Calculated properties

Q: What does r2SCAN give for a (111)-oriented BaCa2C2O6F2 surface [Cmcm] (O-terminated, with O and CaC beneath)?
A: The outer atoms move out from slab middle (O) is -0.04 Å.

Task: estimate the r2SCAN+rVV10 result for a (100)-oriented Ba2SbTeSe5 surface [Cmc2_1] (Ba2SbTeSe5-terminated, with Ba2SbTeSe5 beneath).
Answer: outer atoms move out from slab middle (Ba) -0.38 Å, outer atoms move out from slab middle (Te) -0.12 Å and outer atoms move out from slab middle (Sb) 0.08 Å

Q: What does r2SCAN give for a (01-12)-oriented NaKSO4 surface [P-3m1] (terminated by 2 O, with O beneath)?
A: The outer atoms move out from slab middle (O) is -0.32 Å.

Task: estimate the r2SCAN+rVV10 result for a (001)-oriented EuLiSb surface [Pnma] (Eu-terminated, with Sb beneath).
Answer: outer atoms move out from slab middle (Eu) -0.14 Å

Task: estimate the r2SCAN result for a (111)-oriented Co20V3B6 surface [Fm-3m] (terminated by 3 Co, with 3 Co and 3 B beneath).
Answer: outer atoms move out from slab middle (Co) -0.07 Å

Q: What does r2SCAN give for a (111)-oriented InZr3 surface [Pm-3m] (InZr3-terminated, with InZr3 beneath)?
A: The outer atoms move out from slab middle (Zr) is -0.08 Å and the outer atoms move out from slab middle (In) is 0.10 Å.

Q: What does r2SCAN give for a (10-2) slab of lithium zinc silicate (Li2ZnSiO4) [P2_1/c] (Li-terminated, with O beneath)?
A: The outer atoms move out from slab middle (Li) is -0.49 Å.

Task: estimate the r2SCAN+rVV10 result for the (101) surface of MgBeTe2 [I-42d] (ending in half a plane of Te over Be).
Answer: outer atoms move out from slab middle (Te) 0.19 Å